First-principles data

alpha-quartz SiO2 (space group P3221), As on Si's site next to interstitial F, charge -1, spin 1/2, about C1 symmetry, nucleus: O with 1 Si at 1.59 Å and 1 As at 1.85 Å, 1.85 Å from the atom with the most spin by DD-PBE0 on HSE06 geometries (remark: this charge is never the stable one) -> isotropic hyperfine interaction with the oxygen-17 nucleus -82.0 MHz, b(¹⁷O) in A∥ = a + 2b -27.7 MHz, net unpaired spin inside the atomic Voronoi polyhedron 0.158 electrons